DFT results

lithium boride (Li2B) [#166] / r2SCAN+D3(BJ) / enthalpy of formation: -0.12 eV per atom
lead platinum oxide (PbPtO4) [#10] / HSE06 hybrid DFT (remark: doubtful) / calculated E_gap: 1.24 eV
wurtzite GaN [P63mc], +3% biaxial strain in the (11-20) plane / PET-MAD-S 1.6 (machine-learned potential) / Tr(κ_L)/3 at 300 K: 152.5 W/m·K / lattice thermal conductivity perpendicular to the c axis at 300 K: 157.5 W/m·K / c-axis κ_lat at 300 K: 142.5 W/m·K / average κ_L at 300 K (isotopically pure): 199.0 W/m·K [lab value: GaN (P63mc): thermal conductivity 2 W/(cm K) (single crystal, 1e+18 carriers per cm³, in the basal plane, 298 K, n-type, laser flash); unstrained GaN (P63mc): thermal conductivity 2 W/(cm K) (300 K), thermal conductivity 200 W/(m K) (along c)]
2H-germanium, +1.5% shear deformation between [0001] and [11-20] / GFN1-xTB (tight binding) / E_strained − E_unstrained: 0.476 meV per atom / tangential stress: 0.417 GPa
CsMgAgSe2 [Cmme] / vdW-DF-cx / volume per atom: 29.2 Å^3/atom
Fr2SeS2 [#36] / rMS-RPBEl / enthalpy of formation: -0.77 eV per atom
KRb3BrCl3F4 [#38] / DFT (PBEsol) / static dielectric constant: 9.0
NiAs-type IrSn / HSE06 hybrid DFT / near-Fermi-level density of states (DOS, window half-width ≈ 0.4 eV): 0.324 states/eV per atom
ScAs3Te6 [#160] / vdW-DF-cx / hole conductivity effective mass (directional harmonic mean): 0.377 m0
barium cobalt oxide (Ba3CoO6) [#12] / r2SCAN meta-GGA / enthalpy of formation: -2.03 eV per atom
ordered Sc0.25In0.5Al0.25N [#38] / MVS / average electron effective mass: 0.23 m0
IrIn2 [C2/m], +4.5% biaxial strain in the (001) plane, other dimensions held / r2SCAN meta-GGA / average nearest-neighbour interatomic distance: 2.798 angstrom / minimum first-shell distance around In: 2.805 angstrom / longest In–neighbour distance in the first coordination sphere: 3.365 angstrom